Calculated properties

formula & space group & case & method & remark & segregation energy for the most stable site in the planar fault, with negative values meaning binding [eV] \\
\hline
Ru & P6$_{3}$/mmc & O interstitial at the (0001) I2 stacking fault & PBEsol on r2SCAN geometries & not checked against measurements & -1.094 \\